Simulation summary

Task: estimate the HSE06 result for substitutional Ga on the As site near the interface of Al2O3 on cation-terminated In0.5Ga0.5As(001) (at a depth of 0.7 Å in In0.5Ga0.5As from interface 2 with Al2O3, bottom In0.5Ga0.5As(001) face with cation termination, site with bonds to 2 Ga and 2 In) (remark: one site in one model; includes a wider rearrangement of the stack; the defect moves or rebonds away from this site; not converged with the cell's size; this method missed its lab check).
Answer: transition level above valence band of In0.5Ga0.5As (+2/0) 0.52 eV, transition level below conduction band of In0.5Ga0.5As (+2/0) 0.00 eV, transition level above valence band of amorphous Al2O3 (+2/0) 2.45 eV and transition level below conduction band of amorphous Al2O3 (+2/0) 2.99 eV